HSE06 on r2SCAN geometries run on amorphous InGaZnO4 (cooled at 270 K/ps), O atom (bonded to 2 In and 2 Ga; 2.52 Å from the defect) at interstitial H (charge +1; as a hydroxyl; nearest metals Ga at 2.4 Å, In at 2.6 Å, In at 2.8 Å, Zn at 2.9 Å and Ga at 3.1 Å) (remark: such values missed their lab check; a learned potential made the glass) finished: ¹⁷O quadrupole coupling C_Q (eQV_zz/h) = -2.77 MHz
r2SCAN with HSE06 band edges run on wurtzite zinc(II) oxide, point defect Pt_Zn (remark: such peaks were too low in GaN) finished: emission maximum assuming radiative electron capture by a center of charge +2 = 0.84 eV
r2SCAN+rVV10 run on freestanding anatase-phase (I41/amd) TiO2 nanosheet with (100) faces and 8 cation layers, double-sided adsorption, 2 H2O per side per (2×1) cell of 72 Å² (remark: the same calculation in HSE06 missed its lab check; sensitive to the arrangement of H; the k-mesh can miss a band edge) finished: ionisation potential from the bulk valence band maximum averaged over the two faces = 7.05 eV
ωB97M-V/SMD//B3LYP-D4 with 12 explicit outer waters plus a DLPNO-CCSD(T) correction found without them run on reaction [ZrF(OH)3(H2O)2](aq) ⇌ [ZrF(OH)4(H2O)]⁻(aq) + H⁺(aq) (remark: the same calculation in ωB97M-V/SMD missed its lab check; the method's mean absolute error on like measurements is 1.9 log units) finished: −log Ka at 25 °C = 5.0
r2SCAN run on P at the coherent interface of Rh(111) with Ru(0001), most stable site, one solute atom per 0.75 nm², matched at 1:1 surface cells, rotated by 0°, Ru strained by -0.6% and -0.6% (remark: an idealized interface, with no sites tried inside the Ru) finished: shortest P–Rh interatomic distance involving the solute = 2.45 Å, Bader charge of the phosphorus solute = -0.09 e, Voronoi volume of the P solute = 13.5 Å³
RPA@PBEsol//r2SCAN+rVV10 run on NH3 adsorbed on bare MgO(100), coverage 0.71 per nm², intact finished: E_ads (negative for stable adsorption) = -0.54 eV
harmonic transition-state theory on r2SCAN+rVV10//rev-vdW-DF2 run on surface reaction SiClN(C(CH3)(NCH3))(CH3)(ads) → SiN(C(CH3)(NCH3))(CH3)(ads) + Cl(ads) on CoSi(100) (Co/Si termination) (remark: the same calculation in rev-vdW-DF2 missed its lab check on barriers; the slab's lower magnetic state isn't used) finished: log10 of the forward rate coefficient in s⁻¹ at 200 °C = 10.0, log10 of the forward rate coefficient in s⁻¹ at 300 °C = 10.6, log10 of the forward rate coefficient in s⁻¹ at 400 °C = 11.0, log₁₀(k_−1/s⁻¹), reverse step, per site with θ = 1 for each reacting adsorbate, T = 300 °C = 13.0
LAK + Boltzmann transport with a constant mean free path run on intermetallic PdBi (space group P21/c), r2SCAN-relaxed structure, a < c < b (remark: the same calculation in r2SCAN missed its lab check) finished: orientationally averaged weak-field ordinary Hall coefficient at 295 K = 0.398 ×10⁻¹⁰ m³/C
one-shot HSE06 on r2SCAN+rVV10 orbitals and geometries run on slab model of the orthorhombic Pca21 Hf0.5Zr0.5O2 (011) surface (free-standing, 8 cation layers), polarization along the c axis, alternating Hf/Zr layers, coverage of 3 NH3 per 37 Å² on each surface (remark: this method missed its lab check; some molecules are loosely bound and turn easily; sensitive to the arrangement of H; the k-mesh can miss a band edge) finished: ionisation potential from the bulk valence band maximum at the positively polarised face = 5.58 eV, ionization energy (IE) from the bulk VBM at the face with negative polarization charge = 6.51 eV
r2SCAN+rVV10 run on tetragonal (P42/nmc) phase of HfO2 doped with Y on 6.25% of cation sites, with 1.56% of the O sites vacant for charge compensation, in-plane cell vectors of the polar phase's (111) plane scaled by +1% biaxial strain, own orientation of lowest energy, one special quasi-random Hf30Y2O63 cell (remark: the tetragonal cell is distorted, and is tetragonal only on average) finished: effective CN of Y = 7.5, mean bond length of yttrium atoms = 2.315 Å, effective CN of Hf = 6.5, mean bond length of hafnium atoms = 2.132 Å, effective CN of O = 3.3, mean bond length of oxygen atoms = 2.141 Å
harmonic transition-state theory on r2SCAN+rVV10//rev-vdW-DF2 run on conversion of adsorbed CHNC(CH3)NC and adsorbed oxygen into adsorbed CNC(CH3)NC and adsorbed OH on Co(0001) (remark: the same calculation in rev-vdW-DF2 missed its lab check on barriers; its magnetic state may differ from rev-vdW-DF2's) finished: base-10 logarithm of the per-site forward rate constant in s⁻¹ at 200 °C and unit coverages = 1.6, base-10 logarithm of the per-site forward rate constant in s⁻¹ at 300 °C and unit coverages = 3.8, base-10 logarithm of the per-site forward rate constant in s⁻¹ at 400 °C and unit coverages = 5.4, log₁₀(k_−1/s⁻¹), reverse step, per site with θ = 1 for each reacting adsorbate, T = 300 °C = -1.4
optB88-vdW//rev-vdW-DF2 run on SiH(CH3)3(a) → SiH(CH3)2(a) + CH3(a) on silicon-precovered ruthenium (0001) at 11.8 Si nm⁻², 1.02 nm² surface supercell (remark: the same calculation in rev-vdW-DF2 missed its lab check on clean surfaces' barriers; the surface itself rearranges; the layer rearranges into a lower form than its reference; the barrier may be too high, as the path starts above the reactants' lowest state; counts from the reactant's rearranged layer; the top may be too high, as its layer is in a higher form than the reactant's) finished: transition-state energy relative to the adsorbed reactant = 1.52 eV
ωB97M-V//r2SCAN+rVV10 run on amorphous Si2N2O with 1.7 NH2, 3.4 OH and 3.4 NH per nm², reaction N-H* + BCl3 → N-BCl2* + HCl, 1.18 nm² cell (remark: r2SCAN+rVV10 missed its lab check on barriers; its edge-sharing tetrahedra may be unusually reactive; one patch of a glass that a learned potential made; the slab has a lower form) finished: ETS relative to the separated reactants = -0.76 eV
r2SCAN on r2SCAN+rVV10 geometries run on standard-density a-SiO2 network prepared by the bond-switch technique, one CH4 molecule, most stable site in a single supercell, center 3.25 Å from the nearest unperturbed host atom, shortest guest–host distance d(H–O) = 2.41 Å (remark: not checked against measurements; the glass is a bond-switching model) finished: E(host + dissolved gas) − E(host) − E(free gas) = -0.05 eV
r2SCAN+rVV10//rev-vdW-DF2 run on SiH2I2 adsorbed on the (111) face of NiSi terminated by both nickel and silicon and already bearing 2.6 silicon adatoms per square nanometer, 1.16 nm² surface supercell (remark: the same calculation in rev-vdW-DF2 missed its lab check on clean surfaces) finished: adsorption energy (negative values indicate binding) = -0.61 eV
ωB97M-V//ωB97X-D3(BJ) run on gas-phase ion-pair formation e⁻ + isoprene → CH2CHC(CH2)2⁺ (rearranged) + H⁻ + e⁻, parent molecule: 2-methyl-1,3-butadiene (remark: not checked against measurements; unsure, as CCSD(T) disagrees) finished: thermochemical reaction threshold ΔE(0 K) = 10.86 eV